At the HISS level, Li3Ag2Cu (Amm2) (remark: doubtful: the cell and its end members may not have kept one structure) shows an Ag5Cu–Li5Cu mixing energy (Amm2 endmembers as reference) of -122.6 meV per atom.